DFT results

- o-hafnium dioxide (Pca21), F atom occupying an O lattice site paired with a Zr atom occupying a Hf lattice site, charge 0, spin 1/2, on the O site with 3 Hf at a mean 2.10 Å, about C1 symmetry, nucleus: F with 1 Zr at 2.21 Å, 2 Hf at 2.24 to 2.26 Å and 1 O at 2.45 Å, part of the defect, 2.21 Å from the atom with the most spin: PBEsol on HSE06 geometries (remark: the electron may be partly the host's own) spin density integrated over the atom's Voronoi cell 0.016 electrons